formula & space group & system & functional & remark & result \\
\hline
clean TiN(100) surface & - & ordered monolayer of the thiol C10H5F17S (R-SH → RS* + ½ H2, R = 1H,1H,2H,2H-perfluorodecyl), 3.74 molecules per nm², 2 per cell & optB88-vdW on rev-vdW-DF2 geometries & this kind of calculation missed its lab check; such changes were mostly too negative; noisy by about 0.05 eV & work-function modification Δϕ due to the coating 2.54 eV \\
CH2CCH* → CH2CC* + H* on Cu(111) & - & - & harmonic transition-state theory on RPBE//rev-vdW-DF2 & - & base-10 logarithm of the forward reaction rate constant in s⁻¹ at 200 °C -1.1; base-10 logarithm of the forward reaction rate constant in s⁻¹ at 300 °C 1.4; base-10 logarithm of the forward reaction rate constant in s⁻¹ at 400 °C 3.1; log10(k_rev/s⁻¹) at 300 °C, per site at unit coverages 4.8 \\
anatase TiO2 & I41/amd & Mn on Ti's site, in its lowest form at each charge & HSE06 & the supercell may bias an open shell's anisotropy; not checked against measurements & slope of the defect formation energy versus biaxial strain in the (001) plane (tensile positive) for charge state 0 13 meV/%; formation energy change per unit tensile strain under [100] uniaxial stress, defect charge 0 5 meV/% \\
amorphous mixed oxide of indium, gallium and zinc in the atomic proportions 4:1:1 & - & O atom (bonded to 4 In; 2.99 Å from the defect) at an O vacancy (charge 0; the missing O was bonded to 3 In and 1 Zn; nearest metals Zn at 1.9 Å, In at 2.0 Å, In at 2.1 Å, In at 2.3 Å and In at 3.7 Å) & HSE06 on r2SCAN geometries & such values missed their lab check; a learned potential made the glass; it may ionize in a larger cell & NQCC C_Q for ¹⁷O 1.56 MHz \\
the gas-phase reaction Zn(nBu)Cl → ZnCl + nBu & - & - & PBE0-D3(BJ) & the same calculation in ωB97M-V missed its lab check & bond dissociation enthalpy at 298 K 281.1 kJ/mol; ΔS(298 K, 1 bar) for the reaction 170 J/(mol K) \\
transition state of the gas-phase protolysis Ir(acac)3 + HCl → Ir(acac)2Cl + Hacac & - & singlet path; Hacac: acetylacetone (enol), acac: acetylacetonate & ωB97X-D3(BJ) & - & interatomic distance R(H-O) of the incipient bond 1.05 Å; H–O Mayer bond order (forming bond) 0.68 \\
elementary step Al(C2H5)3Cl* + RhCl2* → Al(C2H5)2Cl* + Rh(C2H5)Cl2* on Al/Rh-terminated RhAl(110) & - & - & rev-vdW-DF2 & this method puts whole depositions too far uphill & surface reaction energy ΔE, each adsorbate in its own cell -0.75 eV \\
excess Mo atom in non-crystalline Zn2SiO4 & - & charge +3, mean over cells & r²SCAN & a learned potential made the glass; a saddle is unconfirmed & Bader charge of Mo at the transition state of migration 1.83 e; total magnetization at the diffusion saddle point 3 Bohr magnetons; d_min(Mo–X), X = any atom, migration saddle point 1.94 Å; saddle-point strain energy of the amorphous network during migration 7.61 eV \\
gas-phase dissociation EtCOOH → CH3CH2CO + OH & - & parent molecule: propionic acid & PBE0-D3(BJ)//ωB97X-D3(BJ) & not checked against measurements & bond strength (BDE, 0 K) 4.61 eV \\
gas-phase reaction SeMe2 + H2O → SeMe(OH) + CH4 & - & - & CCSD(T)//PBE0-D3(BJ) & not checked against measurements; the barrier from the reactants' complex may be much higher & Δ‡H (one step, 298 K, from separated reactants) 357.2 kJ/mol \\
initially bare Mo(110), after adsorbing 1.2 S per nm² & - & 0.84 nm² cell & r2SCAN+rVV10 & this method missed its lab check on level shifts & work function 4.75 eV; work-function difference, modified minus unmodified surface 0.09 eV \\
hydroxylated (101) face of α-cristobalite (SiO2) bearing 4.9 Q³ silanols per nm² & - & etch step (*NH)2(*O)SiF + H2O(g) → (*NH)2SiF(OH) + *OH (H2O breaking the Si-O back bond; NH in place of two of the site's O neighbours), 1.63 nm² cell & HSE06-D3(BJ)//r2SCAN+rVV10 & - & computed initial thin-slab band gap including surface states 6.77 eV; energy of the highest occupied state of the initial slab, referenced to vacuum -8.09 eV; lowest unoccupied orbital energy of the initial slab on the absolute vacuum scale -1.32 eV; computed E_g of the thin slab at the TS, surface states included 6.18 eV; computed thin-slab band gap including surface states with the products adsorbed 6.52 eV \\